r²SCAN predicts that In2RhSn (Cmcm, orthorhombic) has a 4d orbital population per Rh atom (occupied states) of 8.5, a centre of gravity of the occupied Rh 4d states with respect to the Fermi energy of -2.60 eV, a 5s orbital population per In atom (occupied states) of 1.1, a centre of gravity of the occupied In 5s states with respect to the Fermi energy of -5.80 eV, a 5p orbital population per In atom (occupied states) of 2.0 and a centre of gravity of the occupied In 5p states with respect to the Fermi energy of -3.80 eV.